Simulation summary

monoclinic Ta₃NbTi₂C₆ (#6), (001) biaxial strain, ε = +0.75% by SevenNet-l3i5 (machine-learned potential) => V/N 11.0 Å3/atom
PbSnS3 (R3m) by DFT (LDA) => V/N 22.5 Å3/atom